First-principles data

Formula & System & Functional & Remark & Core-level Cl 2p3/2 binding energy (from the vacuum level of the adsorbate-free surface, calibrated to one measured line) [eV] \\
\hline
bare monoclinic HfO2(001) & Cl atom (bonded to Ta, and to Hf of the surface; Cl-Ta 2.41 Å, Cl-surface Hf 2.79 Å) of intact adsorbed TaCl5, coverage 0.95 per nm² & PBEsol ΔSCF on r2SCAN+rVV10 geometries & its lab check passed, but had no case like this; the surface is metastable, as it has a lower form; at best metastable, as a reacted form is lower & 205.18 \\